[HSEsol] K2CuSb [Cmcm]: volume = 31.8 Å³ per atom
[r2SCAN+U] Co₂F₅ [C2/c]: formation energy = -2.19 eV per atom
[PBEsol+DMFT at 600 K] 1:2 ordered perovskite Ba₃NiNb₂O₉: magnetic ions' share of the states at the poorer edge of that gap = 0.0 %
[r2SCAN+rVV10] Cs₆Ti₂S₉ [Pm]: density = 3.59 g/cm³, cohesive energy = 3.90 eV/atom
[r2SCAN+D4] Cd(OH)F·2H2O [Cm]: formation energy = -1.27 eV per atom
[r2SCAN+U] BaCo2V2O8 [R-3]: formation energy = -2.32 eV per atom
[r2SCAN+U] Na₂BaFeO₅ [P4/nmm]: theoretical band gap = 0.77 eV
[DFT-r2SCAN] CaAl2O4 [P21/m]: bulk modulus = 156 GPa